First-principles data

formula	system	theory	remark	full width at half maximum of the emission band at 0 K for hole capture at charge +1 [eV]
baddeleyite-type HfO2	Cu at an interstitial site (Cu_i), spin magnetic moments of 1 and 0 μB in charge states +2 and +1, respectively	DD-r2SCAN	one vibration describes it poorly; the host also self-traps holes; such values missed their lab check	0.39